Crystal  Case  Theory  Remark  Initial-state Ga 1s binding-energy shift (relative to its element's mean in the defect-free film) [eV]
amorphous oxide of In and Ga in the atomic ratio 1:2  Ga atom (neighbours O at 1.89, 1.91, 1.92, 1.98 and 1.99 Å; nearest metal Ga at 2.94 Å), pristine, quenched model 6  r2SCAN  not checked against measurements; a learned potential made the glass  -0.53